Crystal, Symmetry, Case, Method, Remark, Result
ZrW4Mo5 (101), "P4/mmm, no. 123", 12.4 Å thick film, HISS, -, computed band gap 0.00 eV
CoMnVS4, "Cm, no. 8", -, PET-OMat-S (machine-learned potential), -, formation energy -0.70 eV per atom
MgMnVP2O8F2, P-1, "neutral P vacancy, 30-atom cell", r²SCAN, doubtful: the result may have an error that comes from the set-up or the analysis, largest spin moment on one atom 3.053 μB
PtAuGa2, P-3m1, "Ag substituting for Au, 1 in 9", r2SCAN+SOC, doubtful: it includes the strain energy of another functional's geometry, substitution energy 0.61 eV
TiMo2Al2, -, "(100) film, about 10 Å thick (on the ordered crystal's own axes), with Pt for the outermost Al", r²SCAN, -, work function 4.33 eV
TlI3 (thallium(I) triiodide), "Pnma, no. 62", "(010) slab, 9.3 Å thick film", HSE06, -, mean distance to the nearest neighbour 3.038 Å; distance between the film's outermost nuclei 7.104 Å; shortest distance between two atoms 2.831 Å
CaPtH4 (001), "Immm, no. 71", 10.2 Å thick film, PET-OMat-S+D3(BJ) (machine-learned potential), -, surface energy 0.46 J/m²
HfTi2Ga2, "P4/mbm, no. 127", -, AM05, doubtful: it includes the strain energy of another functional's geometry, formation energy -0.47 eV per atom
Ti2CoCu3Al2, "Pm, no. 6", "neutral Co_Cu center (next to 3 Al, 2 Co, 2 Cu and 2 Ti), 32-atom host supercell", LDA, -, density of states within about 0.4 eV of the Fermi level 0.741 states/eV per atom
Pt2PdTe6, -, "(11-20) surface slab, thickness ≈ 10 Å, indexed as {10-10} in the underlying hexagonal cell, S substituted for the outermost Te", HSE06, -, work function 5.73 eV
MnFe3PtNi3, "Imm2, no. 44", -, HSE06, -, computed band gap 0.00 eV
NbMoSe4, "R3m, no. 160", "neutral Nb_i center, relative to the pure elements, supercell of 24 atoms", rev-vdW-DF2, doubtful: it includes the strain energy of another functional's geometry, formation energy 0.84 eV
ScInS3, "Cmc21, no. 36", "nanosheet, 1-layer-thick film", HISS, -, electron affinity 4.02 eV
SrRhGa3, I4mm, "neutral Rh vacancy, 25-atom cell", r2SCAN+D3(BJ)-ATM, -, density of states within about 0.4 eV of the Fermi level 0.478 states/eV per atom
Sr3Co2O4Cl2 (101), "I4/mmm, no. 139", 3.8 Å thick film, LDA, -, work function 4.83 eV
ScIn2Ga3N6, "P3m1, no. 156", -, r²SCAN, -, lattice constant a 3.359 Å; lattice constant c 16.30 Å
Y3Cu7Zn2, "C2/m, no. 12", "neutral V_Cu center (6-fold site), relative to the pure elements, supercell of 36 atoms", r²SCAN, -, formation energy 1.65 eV
MgZnCdSe2Te, "Cmc21, no. 36", -, PBEsol+D3, doubtful: it includes the strain energy of another functional's geometry, formation energy -0.70 eV per atom
Cs2LuAgCl6, "Fm-3m, no. 225", "neutral Cs_Ag center, relative to the pure elements, supercell of 40 atoms", optB88-vdW, doubtful: it includes the strain energy of another functional's geometry, formation energy -2.31 eV
TaW4Ge2Si8, "I4/mmm, no. 139", "As_Ge center, doped with 12.5% arsenic", PBEsol, -, density of states within about 0.4 eV of the Fermi level 0.201 states/eV per atom
KCuBi2S4, P21, "Ca substituting for K, 1 in 4", r²SCAN, doubtful, substitution energy -0.61 eV
Mg2Ge3O8, "C2/m, no. 12", -, HSE06, doubtful, hole mass (harmonic mean over directions) 2.398 m_e
MgCd6ZnS8, "P-42m, no. 111", "neutral Mg_Cd center (site 1 of 3), relative to the pure elements, supercell of 32 atoms", r²SCAN, -, formation energy -1.68 eV
SnSi10C, Pm, "Al substituting for Si (site 10 of 10), 1 in 40", LDA, -, computed gap between filled and empty levels 0.000 eV
RaFAt, P4/nmm, "(100) surface, 9.6 Å film", HISS, -, computed smallest direct gap 3.912 eV
Ba2Sr3Al5Sn, "P-6m2, no. 187", "Ga_Al center (3-fold site), 1/20 substitution", r²SCAN, -, lattice constant a 5.916 Å; lattice constant c 10.94 Å; mean distance from the doped site to its 3 nearest neighbours 2.672 Å; change in volume per atom -0.373 %
WMo2AlN4, "P3m1, no. 156", "neutral V_N center (next to 1 Mo and 3 W), 32-atom host supercell", r2SCAN+SOC, -, density of states within about 0.4 eV of the Fermi level 0.452 states/eV per atom
HfSeTe, "Cm, no. 8", -, r2SCAN+D3(BJ), -, density of states within about 0.2 eV of the Fermi level 0.100 states/eV per atom
YCrO3, Pnma, -, r²SCAN, not the ground state, net magnetic moment 0.60 μB per atom
FeGeO3 clinopyroxene, C2/c, "(001) surface, 10.0 Å film", PET-OMat-S (machine-learned potential), -, surface energy 0.99 J/m²
LaPd2F8, "C2/m, no. 12", "Ni_Pd center, 1/6 substitution", HSE06, "doubtful: the cells may be in different spin or electronic states, so their differences needn't come from the stated change", substitution energy -3.13 eV
InAl2NP2 (100), "Imm2, no. 44", 3.8 Å thick film, HSE06, -, electron affinity 3.12 eV